| formula | space group | system | method | result |
|---|---|---|---|---|
| FePd2Ni6 | C2/m, No. 12 | (010)-oriented surface, 7.1 Å film | HSE06 hybrid DFT | near-Fermi-level density of states (DOS, window half-width ≈ 0.2 eV) 0.247 states/eV per atom; spin polarisation near the Fermi level -17.31 %; largest on-site spin moment 3.604 μ_B |
| Ga3B2P3Sb2 | R3m, No. 160 | - | r²SCAN+SOC | near-Fermi-level density of states (DOS, window half-width ≈ 0.2 eV) 0.102 states/eV per atom |
| CaPt2 | P6_3/mmc, No. 194 | (10-10)-oriented surface, 13.9 Å film | SOGGA | near-Fermi-level density of states (DOS, window half-width ≈ 0.2 eV) 0.645 states/eV per atom |
| Ti4PtZn | P4/mmm, No. 123 | (110)-oriented surface, 8.8 Å film | HSE06 hybrid DFT | near-Fermi-level density of states (DOS, window half-width ≈ 0.2 eV) 0.562 states/eV per atom |
| Ta5Rh | Cmmm | (010) surface, 6.8 Å film | DFT (PBEsol) | near-Fermi-level density of states (DOS, window half-width ≈ 0.2 eV) 0.996 states/eV per atom |
| Pt4PdAu | P4/mmm, No. 123 | (110)-oriented surface, 7.9 Å film | r2SCAN meta-GGA | near-Fermi-level density of states (DOS, window half-width ≈ 0.2 eV) 1.545 states/eV per atom |
| SrNiCu2 | R3m, No. 160 | (11-20)-oriented surface, 10.3 Å film | DFT (PBEsol) | near-Fermi-level density of states (DOS, window half-width ≈ 0.2 eV) 0.525 states/eV per atom |
| Ba8La | I4/mmm, No. 139 | (100)-oriented surface, 6.3 Å film | WC | near-Fermi-level density of states (DOS, window half-width ≈ 0.2 eV) 1.597 states/eV per atom |
| K2NiF4-type Cs2AgF4 | I4/mmm, No. 139 | - | DFT-LDA | near-Fermi-level density of states (DOS, window half-width ≈ 0.2 eV) 0.408 states/eV per atom |
| Ti2NbSn | Cmcm, No. 63 | (110)-oriented surface, 10.4 Å film | DFT (PBEsol) | near-Fermi-level density of states (DOS, window half-width ≈ 0.2 eV) 1.023 states/eV per atom |
| MgScCuZn | F-43m | (110) surface, 6.8 Å film | DFT (PBEsol) | near-Fermi-level density of states (DOS, window half-width ≈ 0.2 eV) 0.737 states/eV per atom |
| RuIr8 | - | thin (110)-oriented layer, about 12 Å thick ({100} on the underlying cubic axes), with Ni for the outermost Ir | HISS | near-Fermi-level density of states (DOS, window half-width ≈ 0.2 eV) 0.711 states/eV per atom |
| NbPd2 | Immm, No. 71 | - | DFT (PBEsol) | near-Fermi-level density of states (DOS, window half-width ≈ 0.2 eV) 0.609 states/eV per atom; avg. Fermi velocity vF 5.575 10⁵ m/s |
| La5NS4 | I4/mmm, No. 139 | (110)-oriented surface, 5.7 Å film | r2SCAN meta-GGA | near-Fermi-level density of states (DOS, window half-width ≈ 0.2 eV) 0.433 states/eV per atom |
| Ta2Mn | I4/mmm, No. 139 | (001)-oriented surface, 14.5 Å film | r²SCAN+rVV10 | near-Fermi-level density of states (DOS, window half-width ≈ 0.2 eV) 0.658 states/eV per atom |
| Ti10Sn7 | P-31m, No. 162 | (11-20)-oriented surface, 8.1 Å film | DFT (PBEsol) | near-Fermi-level density of states (DOS, window half-width ≈ 0.2 eV) 1.206 states/eV per atom |